DFT results

We ran PET-OMat-S (machine-learned potential) on RuCo4NiTi2 (#166) and found that its C44 is 38.08 GPa, its ν (Hill average) is 0.390, its longitudinal acoustic velocity (polycrystalline average) is 5.323 km s⁻¹, its transverse elastic wave velocity in the polycrystal is 2.259 km s⁻¹ and its θ_D^el is 327.9 K.
When stannite-type Cu2CdSnSe4 (-1% [100] uniaxial strain) is calculated with vdW-DF, the strain energy E_s is 0.215 meV per atom and the σ (uniaxial, tension positive) is -0.249 GPa.
When YAlCl6 (#5) (+2% isotropic strain within the (001) plane) is calculated with rev-vdW-DF2, the calculated minimum vertical band gap is 4.242 eV.
When ordered ZnSe0.8Te0.2 (#71) is calculated with r2SCAN meta-GGA, the enthalpy of formation is -0.46 eV per atom.